Formula & Space group & System & Theory & Result \\
\hline
Al2Au2La & I4/mmm & - & r2SCAN & real part of the relative permittivity at 633 nm -3.9; imaginary part of the dielectric constant at a wavelength of 633 nm 19 \\
CoLi2O4Tl & I-42m & - & r²SCAN+U & magnetization M 0.50 μB/atom \\
CdSb2O4 & C2/m & - & r²SCAN+rVV10 & calculated VBM–CBM gap 2.78 eV \\
In4Pd15Y & P4/mmm & - & r2SCAN & Y 4d projected DOS at the Fermi level (states/eV per Y atom) 0.38; Pd 4d projected DOS at the Fermi level (states/eV per Pd atom) 0.67; In 5s projected DOS at the Fermi level (states/eV per In atom) 0.19; In 5p projected DOS at the Fermi level (states/eV per In atom) 0.16 \\
Co2Sn13 & P-1 & - & r2SCAN & volume 25.9 A^3/atom \\
Hf6Se2Zn & P-62m & - & r2SCAN & free-carrier plasma energy without interband screening 2.38 eV; minimum unscreened ħω_p over polarizations 2.29 eV; lowest plasmon frequency 19.30 eV; negative of the ratio of the real to the imaginary part of the permittivity at 633 nm 0.07; solar absorptance of an opaque sample 42 %; visible transmittance T_vis at a film thickness of 10 nm 20 % \\
Pd8AuGa2 & C2/m & - & r2SCAN & CIELAB lightness L* 82; a* value 1; CIE 1976 b* coordinate 5; colour coordinate C* (CIELAB) 5 \\
Sb2Se & P21/m & 121Sb nuclear gamma resonance (NGR) spectrum & r²SCAN+rVV10 & average isomer shift relative to InSb -3.31 mm/s \\
O12Ru3Tl2U & P1 & - & r2SCAN & d_NN(Ru–O) 1.85 Å; d_NN(U–O) 2.03 Å; d_NN(Tl–O) 2.48 Å \\
Fe3Mn & Pm-3n & - & r2SCAN & ε_2^inter(0.5 eV) 53; ε_2^inter(0.75 eV) 30; ε_2^inter(1 eV) 32; ε_2^inter(1.25 eV) 45; ε_2^inter(1.5 eV) 50; ε_2^inter(2 eV) 26 \\
HfNb4Mn5 & P4/mmm & - & r2SCAN & N(E_F) including spin-orbit coupling 0.33 per eV per atom; binding energy per atom relative to free atoms (SOC included) 4.75 eV atom⁻¹ \\
Sc2Zn16Si & R3m & - & r2SCAN & CIELAB lightness L* 82; a* value 1; CIE 1976 b* coordinate -4; colour coordinate C* (CIELAB) 4 \\